Simulation summary

We ran PBE on a neutral tungsten-site vacancy in WO₃ [P4/mmm] (32-atom supercell at -0.5% (001) epitaxial strain) (remark: doubtful: the moment doesn't fit the electron count, so bands are partly filled on this k-mesh) and found that its net spin moment of the cell is 5.146 μB and its largest spin moment on one atom is 1.197 μB.